Computed values

Within DFT-LDA, TlCrF6 in R-3 (-0.75% biaxial strain in the (0001) plane) is found to have a calculated E_g of 0.18 eV.